Computed values

formula & case & theory & nearest-neighbour O_ads–Ir_surf distance [Å] & r(O–C) within the adsorbate [Å] & r(C–H) within the adsorbate [Å] \\
\hline
HCOO adsorbed on Ir(111) precovered with 2.5 Me-amd per nm² & 1.61 nm² cell, Me-amd: N,N'-dimethylacetamidinate & rev-vdW-DF2 & 2.15 & 1.26 & 1.11 \\